Computed values

regular Ge–Ge bond near the Ge(001)/GeO2 interface, 1.1 Å into the Ge from interface 1, total charge 0, reaction: among the atoms of Ge-Ge + NH3, a step that breaks Ge-Ge, Ge-Ge, Ge-N and N-H and forms Ge-H, Ge-N and Ge-H
functional: HSE06
remark: one path at one site in one model; not checked against measurements
initial-state energy relative to the isolated neutral site and gas-phase NH3: 0.07 eV
final-state energy, E_FS, with the bare neutral site and NH3 in the gas phase as the energy zero: 2.79 eV

O vacancy near the amorphous SiO2/amorphous InGaZnO4 interface (model 2), 5.4 Å into the amorphous SiO2 from interface 1, total charge 0, reaction: Si-Si + NH3 → Si-NH2 + H-Si
functional: r2SCAN+rVV10
remark: one path at one site in one model; not checked against measurements
initial-state energy relative to the isolated neutral site and gas-phase NH3: -0.75 eV
E_TS relative to neutral site + NH3(g): 1.76 eV
final-state energy, E_FS, with the bare neutral site and NH3 in the gas phase as the energy zero: -0.20 eV

a regular Si-Si bond near the interface of Si4O5N2 on Si(001), 1.0 Å into the Si from interface 1, total charge 0, reaction: Si-Si + NH3 → Si-NH2 + H-Si
functional: r2SCAN
remark: one path at one site in one model; not checked against measurements
initial-state energy relative to the isolated neutral site and gas-phase NH3: -0.24 eV
E_TS relative to neutral site + NH3(g): 2.12 eV
final-state energy, E_FS, with the bare neutral site and NH3 in the gas phase as the energy zero: 0.47 eV

O vacancy near the SiO2/Si(001) interface (model 2), 1.4 Å into the Si from interface 1, total charge 0, reaction: Si-Si + NH3 → Si-NH2 + H-Si
functional: HISS
remark: one path at one site in one model; the bonds that change differ from those named; may include a change elsewhere in the stack; not checked against measurements
initial-state energy relative to the isolated neutral site and gas-phase NH3: 0.02 eV
E_TS relative to neutral site + NH3(g): 1.42 eV
final-state energy, E_FS, with the bare neutral site and NH3 in the gas phase as the energy zero: 0.47 eV

regular Ga-O bonding site near the all-amorphous interface of Al2O3 on In3GaZn2O8, 0.4 Å into the amorphous Al2O3 from interface 1, total charge 0, reaction: Ga-O + NH3 → Ga-NH2 + H-O
functional: r2SCAN
remark: one path at one site in one model; not checked against measurements
initial-state energy relative to the isolated neutral site and gas-phase NH3: 0.14 eV